First-principles data

When Tl2PrYSe4 (space group No. 10) is calculated with HSE06 (remark: 4f levels left out), the calculated band gap is 1.60 eV.
We ran r2SCAN+rVV10 on Na4ScPa3Te8 (space group No. 166) and found that its calculated band gap is 0.10 eV.
When Cu2HgSnTe2S2 (space group Fmm2) is calculated with HSE06, the calculated band gap is 0.29 eV.
When BiNb3O9 (space group No. 11) is calculated with GW (G0W0@r2SCAN), the calculated band gap is 3.57 eV.
When FeAuO4 (space group No. 109) is calculated with r2SCAN+U, the calculated band gap is 0.67 eV.
We ran HSE06 on Na2PbHgF8 (space group No. 10) and found that its calculated band gap is 4.04 eV.
When Ba5BiAs2 (space group No. 140) is calculated with r2SCAN+rVV10, the calculated band gap is 0.00 eV.
When CdGaWO5 (space group No. 15) is calculated with HSE06, the calculated band gap is 1.12 eV.
When Ba3CaAm2O9 (space group No. 164) is calculated with HSE06, the calculated band gap is 3.05 eV.
We ran HSE06 on Cu2GaTe2S (space group No. 9) and found that its calculated band gap is 0.00 eV.
When LiBa3TaO6 (space group No. 167) is calculated with HSE06, the calculated band gap is 4.86 eV.
We ran HSE06 on RbTl2PaF8 (space group No. 119) and found that its calculated band gap is 4.86 eV.